- polar Pca2₁ phase of Hf0.5Zr0.5O2 with 6.25 cat.% Al and 6.25 cat.% P, fully relaxed, single Hf14Zr14Al2P2O64 SQS: LDA (remark: not checked against measurements; uncertain, as one strain is very soft) bulk modulus K (VRH) 200 GPa, modulus of rigidity (Hill average) 90 GPa
- polar orthorhombic (Pca21) HfO2 with V on 12.5% of the cation sites and N on 6.25% of the anion sites, stress-free, one quasi-random Hf28V4O60N4 cell: PBEsol (remark: not checked against measurements) bulk modulus K (VRH) 176 GPa, modulus of rigidity (Hill average) 81 GPa
- polar Pca2₁ phase of Hf0.5Zr0.5O2 with 6.25 cat.% Sr and 12.5 cat.% Ta, fully relaxed, single Hf13Zr13Ta4Sr2O64 SQS: r2SCAN (remark: not checked against measurements) bulk modulus K (VRH) 188 GPa, modulus of rigidity (Hill average) 94 GPa
- tetragonal P42/nmc Hf0.25Zr0.75O2 with Sc substituting 12.5% of the cation sites and charge-compensating vacancies on 3.12% of the O sites, fully relaxed, single Zr21Hf7Sc4O62 SQS: r2SCAN+rVV10 (remark: not checked against measurements) bulk modulus K (VRH) 189 GPa, modulus of rigidity (Hill average) 73 GPa
- polar orthorhombic (Pca21) ZrO2 with Eu on 6.25% of the cation sites and compensating vacancies on 1.56% of the O sites, stress-free, one quasi-random Zr30Eu2O63 cell: LDA (remark: not checked against measurements) bulk modulus K (VRH) 222 GPa, modulus of rigidity (Hill average) 94 GPa
- monoclinic HfO2, space group P21/c, with Ca on 6.25% and Nb on 12.5% of cation sites, fully relaxed, single Hf26Nb4Ca2O64 SQS: r2SCAN+rVV10 (remark: not checked against measurements) bulk modulus K (VRH) 181 GPa, modulus of rigidity (Hill average) 99 GPa
- monoclinic (P21/c) HfO2 with K on 6.25% of the cation sites and compensating vacancies on 4.69% of the O sites, stress-free, one quasi-random Hf30K2O61 cell: r2SCAN+rVV10 (remark: not checked against measurements) bulk modulus K (VRH) 177 GPa, modulus of rigidity (Hill average) 89 GPa
- monoclinic (P21/c) Hf0.5Zr0.5O2 with Ba on 6.25% of the cation sites and W on 6.25% of the cation sites, stress-free, one quasi-random Hf14Zr14Ba2W2O64 cell: r2SCAN+rVV10 (remark: not checked against measurements) bulk modulus K (VRH) 181 GPa, modulus of rigidity (Hill average) 64 GPa